r2SCAN on HSE06 geometries run on cubic diamond (C), Al_C-V_C, charge -2, spin 1/2, about C2h symmetry, nucleus: C with 3 C at 1.51 to 1.53 Å and 1 Al at 2.00 Å, 2.72 Å from the atom with the most spin, mean of 2 alike (remark: in a test radical the isotropic part was over 25% off the all-electron value) finished: A_iso(¹³C) = -4.57 MHz, ¹³C anisotropic hyperfine parameter b (A∥ = a + 2b) = -0.12 MHz
r2SCAN on HSE06 geometries run on 4H-SiC in P63mc, hexagonal, B_Si-Mg_Si, 4H polytype, charge 0, spin 3/2, on the quasi-cubic site of Si and the quasi-cubic site of Si, about C1 symmetry, nucleus: C with 3 Si at 1.85 to 1.87 Å and 1 Mg at 2.15 Å, 3.63 Å from the atom with the most spin (remark: the ground state is unsure; in a test radical the isotropic part was over 25% off the all-electron value) finished: A_iso(¹³C) = 17.1 MHz, ¹³C anisotropic hyperfine parameter b (A∥ = a + 2b) = 11.1 MHz